DFT results

formula & space group & case & functional & remark & result \\
\hline
CNH on Si/Ti-terminated Ti$_5$Si$_3$(0001) & - & - & rev-vdW-DF2 & this method missed its lab check; the program warned about an electronic state & ΔE$_f$ (vs. CH$_4$(g), NH$_3$(g), H$_2$(g)) 0.12 eV \\
bare W(110) surface relative to amorphous SiO$_2$ with 4.1 OH nm⁻² & - & initial uptake of dimethylbis(methylcyclopentadienyl)hafnium with no inhibitor, precursor pressure of 10 Pa & transition-state theory on rev-vdW-DF2//r²SCAN+rVV10 (no better than guessing on published processes) & this method missed its lab check on sticking probabilities; first steps on ideal surfaces, not a film's selectivity; one patch of a glass that a learned potential made; the slab has a lower form; this approach missed its lab check on selectivity; uptake on W(110) may be too high & log10 of the ratio of the uptake rate on W(110) to that on SiO$_2$ at 150 °C 1.4; log10 of the ratio of the uptake rate on W(110) to that on SiO$_2$ at 250 °C 2.3; log10 of the ratio of the uptake rate on W(110) to that on SiO$_2$ at 350 °C 2.9 \\
gas-phase reaction GeH3(NEt2) → GeH3(NHEt) + C2H4 & - & - & ωB97M(2)//PBE0-D3(BJ) & not checked against measurements & ΔH‡ (298 K), one step 267.9 kJ/mol \\
In-Ga-O in the amorphous phase (In:Ga at. ratio 1:5) & - & H atom (neighbours Ga at 1.84 Å (which has 5 O); nearest O at 2.57 and 2.64 Å; H at 0.884 Å) at an O vacancy holding two H (charge +1; as H2; the missing O was bonded to 3 Ga; nearest metals Ga at 2.2 Å, Ga at 2.2 Å, Ga at 2.5 Å, In at 3.5 Å and Ga at 3.7 Å) & DFT-r2SCAN & a learned potential made the glass; it may ionize in a larger cell; this form is never the stable one in HSE06 & local s spin magnetization inside the PAW sphere 0.043 electrons \\
c-In$_2$O$_3$ & - & F$_{O}$, charge +1, atom: In with 5 O at 2.12 to 2.17 Å and 1 F at 2.29 Å, 2.3 Å from the defect & r²SCAN ΔSCF & such values missed their lab check, which had only other elements & ΔE$_B$(In 3d) relative to the same site in the perfect lattice 0.64 eV; In 3d core-level binding energy shift relative to the average over In sites in the perfect crystal 0.60 eV; initial-state contribution to the In 3d core-level shift relative to the same site in the perfect crystal 0.61 eV; ΔE$_B$(In 3d) due to final-state effects (vs. the same site in the pristine host) 0.03 eV \\
N interstitial at the (112)[1$\bar{1}$0] symmetric tilt GB of θ-CuAl$_2$ & - & 1.21 solutes per nm² of boundary & r²SCAN + Landauer transport & this method missed its lab check on pure metals' clean boundaries; may include another fault beside the boundary; a lower structure may exist; the solute hardly binds there; the solute's site lies off the boundary plane; may not be converged & excess specific resistance relative to the clean boundary 0.182 fΩ m²; areal resistance 0.770 fΩ m²; mean electron reflection probability 43.4 %; conductance per area from the Landauer formula 0.5633 ×10¹⁵ S/m² \\
ordered Hf$_{0.5}$Zr$_{0.5}$O$_2$ & #7 & nearest-neighbor V$_{O}$–V$_{O}$ pair, polar orthorhombic phase, Hf and Zr in alternate (001) planes, charge -1, spin 1/2, on the O site with 2 Hf and 2 Zr at a mean 2.19 Å and the O site with 2 Hf and 2 Zr at a mean 2.19 Å, about C1 symmetry, nucleus: Zr with 5 O at 2.12 to 2.28 Å, with the most spin & DD-PBE0 on HSE06 geometries & not checked against measurements; this charge is never the stable one & quadrupole interaction constant eQV_zz/h for zirconium-91 -24.9 MHz \\
amorphous Si$_3$N$_4$ surface bearing 4.3 fluorine atoms and 4.3 NH groups per square nanometer & - & etch step (*N)2SiF2 + COF2(g) → (*N)SiF3 + *N(COF) (COF2 breaking the Si-N back bond; once the site has reacted with 1 HF), Si site with initial bond lengths Si-F 1.58, 1.58 Å and Si-N 1.72, 1.74 Å, breaking the 1.72 Å bond, 1.16 nm² cell & RPBE//r²SCAN+rVV10 & r2SCAN+rVV10 missed its lab check on barriers; its edge-sharing tetrahedra may be unusually reactive; one patch of a glass that a learned potential made; one site of one small amorphous model; the surface is metastable, as it has a lower form & activation energy E$_a$ with respect to the adsorbed reactant state 1.40 eV; transition-state energy relative to the separated reactants 1.44 eV; energy barrier for the reverse reaction 1.89 eV; overall activation barrier ΔE‡ (largest uphill difference between any state and a subsequent one) 1.44 eV \\